| Formula | Space group | Case | Functional | Conduction-band effective mass [mₑ] |
|---|---|---|---|---|
| C14H10Br2 | P2_1/c | at 0.5 GPa | r2SCAN+D3(BJ) | 2.55 |